## Al1 Br1 Se1 (P63mc)
r²SCAN+rVV10 results
magnetic moment per atom: 0.00 μB per atom

## S2 Te1 Zn3 (Cmc21)
r²SCAN+rVV10 results
magnetic moment per atom: 0.00 μB per atom

## LiMnSe2 (P-3m1)
r2SCAN results
remark: the magnetic order is undecided
magnetic moment per atom: 1.00 μB per atom

## Ba3 P6 Si4 (P21/m)
r²SCAN+rVV10 results
magnetic moment per atom: 0.00 μB per atom

## FeB-type HfSi (Pnma)
r2SCAN results
magnetic moment per atom: 0.00 μB per atom

## TlHfO(AsO4) (Pna21)
r2SCAN results
magnetic moment per atom: 0.00 μB per atom

## B2 Cs2 K1 O6 Sc1 (P21)
r2SCAN results
magnetic moment per atom: 0.00 μB per atom

## 1T-RhTe2
optB86b-vdW results
magnetic moment per atom: 0.00 μB per atom

## K4CdGa12Sb6P4 (I-43m)
r2SCAN results
magnetic moment per atom: 0.00 μB per atom

## La1 P1 Pt1 (P213)
r2SCAN results
magnetic moment per atom: 0.00 μB per atom

## rock-salt ZrC (Fm-3m)
r2SCAN results
magnetic moment per atom: 0.00 μB per atom

## La3 Mg1 O1 (Pm-3m)
r²SCAN+rVV10 results
magnetic moment per atom: 0.00 μB per atom